First-principles data

r2SCAN+rVV10 gives Ru$_{2}$ThP$_{2}$ (space group Pnma) a crystallographic density D$_{x}$ of 10.11 g/cc, a decomposition energy (negative if stable) of -36 meV/atom and a cohesion energy of 6.52 eV/atom. r2SCAN gives La2Sc3O7 (space group C2/m) a crystallographic density D$_{x}$ of 5.62 g/cc, a cohesion energy of 6.99 eV/atom and a DOS(E$_{F}$) of 0.114 per eV per atom. r2SCAN+rVV10 predicts that Mn$_{2}$K$_{3}$H$_{2}$F$_{5}$ (space group Immm) has a crystallographic density D$_{x}$ of 3.11 g/cc, a decomposition energy (negative if stable) of 35 meV/atom and a cohesion energy of 3.79 eV/atom. r2SCAN predicts that Ni$_{5}$NbLi$_{2}$Sb$_{2}$ (space group I4/mmm) has a crystallographic density D$_{x}$ of 7.19 g/cc, a decomposition energy (negative if stable) of 63 meV/atom, a cohesion energy of 4.13 eV/atom and a DOS(E$_{F}$) of 0.55 per eV per atom. r2SCAN gives Ac$_{3}$GeS$_{2}$ (space group Pmma) a crystallographic density D$_{x}$ of 7.35 g/cc, a decomposition energy (negative if stable) of 25 meV/atom, a cohesion energy of 5.28 eV/atom and a DOS(E$_{F}$) of 0.30 per eV per atom. r2SCAN gives CdIn2GeN4 (space group I-42m) a crystallographic density D$_{x}$ of 6.83 g/cc, a decomposition energy (negative if stable) of 13 meV/atom and a cohesion energy of 3.70 eV/atom. PBEsol gives germanium telluride (space group I4/mmm) a crystallographic density D$_{x}$ of 5.95 g/cc and a decomposition energy (negative if stable) of 59 meV/atom. Experimentally, GeTe (R3m) has a density of 6.14 g/cm³. r2SCAN gives Zn$_{16}$S$_{15}$ (space group I$\bar{4}$3m) a crystallographic density D$_{x}$ of 4.22 g/cc, a decomposition energy (negative if stable) of 65 meV/atom and a cohesion energy of 3.07 eV/atom. r2SCANh gives In$_{14}$PdZnLa$_{16}$O$_{48}$ (space group P$\bar{1}$) a crystallographic density D$_{x}$ of 7.18 g/cc. r2SCAN+rVV10 gives Bi$_{3}$In$_{3}$Hf$_{12}$Cs (space group Amm2) a crystallographic density D$_{x}$ of 11.17 g/cc, a decomposition energy (negative if stable) of 71 meV/atom, a cohesion energy of 5.27 eV/atom and a DOS(E$_{F}$) of 0.73 per eV per atom. r2SCAN+rVV10 gives Rh5Bi8 (space group C2/m) a crystallographic density D$_{x}$ of 11.82 g/cc, a decomposition energy (negative if stable) of 43 meV/atom, a cohesion energy of 3.99 eV/atom and a DOS(E$_{F}$) of 0.53 per eV per atom. PBEsol gives Sn$_{5}$In$_{36}$CuNi$_{17}$Na (space group P1) a crystallographic density D$_{x}$ of 8.41 g/cc, a decomposition energy (negative if stable) of 16 meV/atom and a DOS(E$_{F}$) of 0.20 per eV per atom. r2SCAN predicts that Zr$_{15}$HgBi$_{16}$O$_{56}$ (space group P1) (no spin) has a crystallographic density D$_{x}$ of 7.37 g/cc and a cohesion energy of 5.66 eV/atom. r2SCAN predicts that Lu$_{12}$Zr$_{10}$O$_{42}$BP (space group Cm) has a crystallographic density D$_{x}$ of 6.26 g/cc, a decomposition energy (negative if stable) of 159 meV/atom and a cohesion energy of 7.17 eV/atom. r2SCAN+rVV10 gives Ba$_{4}$P$_{2}$S (space group Cc) a crystallographic density D$_{x}$ of 4.72 g/cc, a decomposition energy (negative if stable) of -30 meV/atom and a cohesion energy of 4.35 eV/atom. r2SCAN gives Mg$_{9}$W$_{12}$O$_{2}$H$_{2}$S$_{24}$I$_{4}$Cl$_{12}$ (space group P3) a crystallographic density D$_{x}$ of 4.56 g/cc and a cohesion energy of 4.62 eV/atom.